{"compound": "Sn3GeO8", "space_group": "Immm", "method": "r²SCAN0", "computed electronic band gap [eV]": 4.4}
{"compound": "cubic perovskite barium metatitanate", "method": "HISS", "maximum phonon frequency at Γ (simulation cell) [cm-1]": 797.5}
{"compound": "ordered VS1.25Te0.75", "space_group": "P3m1", "method": "rVV10", "density of states within about 0.4 eV of the Fermi energy [states/eV per atom]": 0.817, "near-E_F spin polarization [%]": 45.11, "maximum spin magnetic moment on a single atom [Bohr magnetons]": 1.131}
{"compound": "AgCuIn2", "space_group": "Amm2", "method": "rev-vdW-DF2", "remark": "doubtful: it includes the strain energy of another functional's geometry", "formation energy per atom [eV/atom]": 0.1}